crystal; space group; system; functional; calculated band gap [eV]; measured
L12 AuCu3; Pm-3m; ε_[001] = +2%, uniaxial; r²SCAN; 0.00; unstrained AuCu3 (Pm-3m): band gap 0 eV (a metal, no gap)
ordered Sn0.5Si0.5O2; C2/m; under biaxial strain of +2% in the (100) plane; r²SCAN; 3.33; -
lithium fluoride (Li2F); P-3m1; -; PBE; 0.00; -
Ge2SSe; -; sheet, +4% biaxial strain in its plane; WC; 1.41; -
AgAu3S2; C2/m; -; PBEsol; 0.17; -
Cs2Cd3N2S; P6/mmm; -; HSE06@PBE; 0.88; -
MgTi2O4 spinel; Fd-3m; under biaxial strain of -2.4% in the (001) plane; PBE; 0.00; -
ordered W0.5Mo0.5Sb; P-6m2; under biaxial strain of +0.8% in the (10-10) plane; r²SCAN; 0.00; -